DFT results

| compound | symmetry | functional | calculated minimum direct band gap [eV] |
|---|---|---|---|
| monoclinic C<sub>2</sub>I<sub>4</sub>O<sub>2</sub>Pt<sub>2</sub> | C2/c, monoclinic | DFT-r2SCAN | 1.905 |
| C24H20ClNO2Se2 | P-1 | vdW-DF-cx | 0.906 |